Crystal & Case & Theory & Remark & Energy required for desorption of the etch product [eV] \\
\hline
fluorinated α-Al2O3(0001), with 10.2 F per nm² & reaction Al(OCH3)3* → Al vacancy + Al(OCH3)3(g) at a top Al atom (originally bonded to 3 F and 3 O), in a rebuilt form of the surface, 1.37 nm² cell & HSE06-D3(BJ)//r²SCAN+rVV10 & not checked against measurements; the starting site has a lower form; the surface has many rebuilt forms, and lower ones may exist & 6.80 \\